Within r2SCAN meta-GGA, a (001) slab of cadmium(II) sulfide (space group P42/mnm, no. 136) (10.4 Å thin film) is found to have a surface formation energy of 0.5 J/m2. A (001) slab of PtCaGe (space group P21/c, no. 14) (7.0 Å thin film) was studied in r2SCAN meta-GGA, where its surface formation energy equals 1.4 J/m2. A (010) slab of BaAs3 (space group P21/c, no. 14) (11.7 Å thin film) was studied in HSE06 hybrid DFT (remark: doubtful: it includes the strain energy of another functional's geometry), where its surface formation energy equals 0.5 J/m2. Within r2SCAN meta-GGA, the (0001) surface of Au2Ga2Sn (space group P63/mmc) (6.4 Å film) is found to have a surface formation energy of 0.8 J/m2. Within DFT-LDA, a (10-10) slab of Zn3Ni2PtZr3 (space group P-62m, no. 189) (18.0 Å thin film) (remark: doubtful: it includes the strain energy of another functional's geometry) is found to have a surface formation energy of 2.3 J/m2. The (11-20) surface of HgGa4As4S (space group R3m) (6.0 Å film) was studied in MACE-MPA-0 (machine-learned potential), where its surface formation energy equals 0.5 J/m2. Within r2SCAN-L, a (11-20) slab of Cd2NaCsSb2 (space group P-3m1, no. 164) (9.7 Å thin film) (remark: doubtful: it includes the strain energy of another functional's geometry) is found to have a surface formation energy of 0.3 J/m2. The (100) surface of Co2PtNi (space group I4/mmm) (3.6 Å film) was studied in WC (remark: doubtful: it includes the strain energy of another functional's geometry), where its surface formation energy equals 2.8 J/m2. Within r2SCAN+rVV10+SOC, a (110) slab of ZnCdS2 (space group Pmn21, no. 31) (3.4 Å thin film) (remark: doubtful: it includes the strain energy of another functional's geometry) is found to have a surface formation energy of 0.4 J/m2. Within DFT-LDA, a (100) slab of BiIn3Te4 (space group I4/mmm, no. 139) (6.2 Å thin film) (remark: doubtful: it includes the strain energy of another functional's geometry) is found to have a surface formation energy of 0.3 J/m2. A (010) slab of TaInBaO5 (space group C2/c, no. 15) (9.7 Å thin film) was studied in r2SCAN+D3(BJ)-ATM, where its surface formation energy equals 2.1 J/m2. Within GGA-PBEsol, a (110) slab of Pb2SeTe (space group P2/m, no. 10) (7.7 Å thin film) is found to have a surface formation energy of 0.4 J/m2. Within HSE12s+SOC, a (110) slab of MoTa3Si2 (space group Fmm2, no. 42) (4.3 Å thin film) (remark: doubtful: it includes the strain energy of another functional's geometry) is found to have a surface formation energy of 2.5 J/m2. A (10-10) slab of ZnAg6Ca2 (space group P-3m1, no. 164) (10.1 Å thin film) was studied in r2SCAN meta-GGA, where its surface formation energy equals 0.8 J/m2. The (110) surface of ZrAgZn2 (space group Fm-3m) (9.0 Å film) was studied in r2SCAN meta-GGA, where its surface formation energy equals 1.4 J/m2. Within HSE06 hybrid DFT, the (010) surface of PbSn5Se6 (space group C2/m) (6.3 Å film) (remark: doubtful: it includes the strain energy of another functional's geometry) is found to have a surface formation energy of 0.5 J/m2. The (100) surface of Pd7BiTe2 (space group I4/mmm) (8.7 Å film) was studied in MS-PBEl (remark: doubtful: it includes the strain energy of another functional's geometry), where its surface formation energy equals 0.4 J/m2. A (100) slab of CuPdSrAsSb (space group P4/nmm, no. 129) (6.8 Å thin film) was studied in PET-OMat-S (machine-learned potential), where its surface formation energy equals 0.6 J/m2. Within HSE06 hybrid DFT, a (100) slab of MoFr2OCl5 (space group I4mm, no. 107) (10.9 Å thin film) is found to have a surface formation energy of 0.1 J/m2. A (010) slab of Al2AuZr (space group Cmcm, no. 63) (15.3 Å thin film) was studied in r2SCAN+SOC (remark: doubtful: it includes the strain energy of another functional's geometry), where its surface formation energy equals 1.7 J/m2. A (10-10) slab of CrTaN (space group P31m, no. 157) (17.5 Å thin film) was studied in r2SCAN meta-GGA (remark: doubtful: a missing or small moment may come from starting with too little spin, or none), where its surface formation energy equals 2.6 J/m2. A (100) slab of RuCr4 (space group I4/m, no. 87) (12.8 Å thin film) was studied in r2SCAN meta-GGA, where its surface formation energy equals 3.2 J/m2. A (110) slab of CoFeTi2Sb2 (space group I-42d, no. 122) (8.3 Å thin film) was studied in GGA-PBEsol, where its surface formation energy equals 1.8 J/m2. Within PET-OMat-S (machine-learned potential), a (101) slab of CoNb2 (space group I4/mcm, no. 140) (5.7 Å thin film) is found to have a surface formation energy of 2.3 J/m2. Within MS-PBEl, a (001) slab of AgY2Se (space group Cmcm, no. 63) (4.1 Å thin film) (remark: doubtful: it includes the strain energy of another functional's geometry) is found to have a surface formation energy of 1.0 J/m2. Within r2SCAN+rVV10, a (010) slab of NiPt6Co2 (space group Fmmm, no. 69) (16.8 Å thin film) (remark: doubtful: it includes the strain energy of another functional's geometry) is found to have a surface formation energy of 2.1 J/m2. Within PET-MAD-S 1.6 (machine-learned potential), a (11-20) slab of AlBAs2 (space group R3m, no. 160) (9.2 Å thin film) is found to have a surface formation energy of 0.7 J/m2. Within PET-OMat-S (machine-learned potential), the (001) surface of NiAu2Sn4 (space group C2/m) (11.5 Å film) is found to have a surface formation energy of 0.7 J/m2. Within GGA-PBEsol, a (100) slab of Ag4Pd2Ba (space group I4/mmm, no. 139) (10.5 Å thin film) is found to have a surface formation energy of 0.9 J/m2. Within N12, a (110) slab of W3GeSi5 (space group I4mm, no. 107) (6.8 Å thin film) (remark: doubtful: it includes the strain energy of another functional's geometry) is found to have a surface formation energy of 2.6 J/m2. A (110) slab of Al5Ni2Pt2Ru (space group P4mm, no. 99) (8.5 Å thin film) was studied in r2SCAN meta-GGA, where its surface formation energy equals 1.6 J/m2. Within HSE06 hybrid DFT, the (10-10) surface of La3Pt2CuIn3 (space group P-62m) (13.3 Å film) (remark: doubtful: it includes the strain energy of another functional's geometry) is found to have a surface formation energy of 1.2 J/m2.